## aqueous oxidation of the Si-Si bond of SiF3-SiF3 (a cluster model of silicon) by peracetic acid, microsolvated by 3 additional H2O, c(etchant) = 1 mol/L, oxidation in multiple steps
PBE0-D3(BJ)/SMD//B3LYP-D4 results
remark: this method missed its lab check
ΔG‡ at 25 °C (maximum rise in G from the reactants or any prior on- or off-path minimum): 25.0 kJ mol⁻¹
log₁₀(k_TST/s⁻¹) per bond (25 °C, [etchant] = 1 M): 8.4